Calculated properties

compound  space group  system  experiment  theory  calculated lowest direct bandgap [eV]
hawleyite (CdS)  -  -  band gap 2.4 eV (sphalerite)  PBE0@PBE  2.750
trigonal MoWSTe3  P3m1, trigonal  -1.2% (0001) biaxial strain  -  rev-vdW-DF2  0.542